First-principles data

Crystal; Space group; Method; Result
La2Ir; P42/mnm; r2SCAN meta-GGA; "interband ε_2 at 0.5 eV 25; interband ε_2 at 0.75 eV 32; interband ε_2 at 1 eV 28; interband ε_2 at 1.25 eV 26; interband ε_2 at 1.5 eV 32; interband ε_2 at 2 eV 12"
RaPd2S4; P21/m; r2SCAN meta-GGA; "electric field gradient V_zz at Ra -6.60 ×10²¹ V/m²; asymmetry parameter of the electric field gradient at Ra 0.47"
LiAgIn2S4; I-4; r2SCAN meta-GGA; "d_NN(Li–S) 2.45 Å; d_NN(In–S) 2.47 Å; d_NN(Ag–S) 2.56 Å"
Ti5NbZn6; Immm; r2SCAN meta-GGA; atomic volume 15 Å^3/atom